Simulation summary

Q: What does r²SCAN give for Mo3 Nb4 W2 (P-3m1)?
A: The heat of formation is -0.1 eV atom⁻¹.

Q: What does GGA-PBEsol give for Ag1 Ge2 Sn1 Te4 (P2/m) (+1.5% axial strain along [010] at fixed cross-section)?
A: The mean density of states in a window of roughly ±0.2 eV centred on E_F is 0.443 states/eV per atom, the strain energy E_s is 1.692 meV per atom and the σ_uniaxial (tensile > 0) is 1.334 GPa.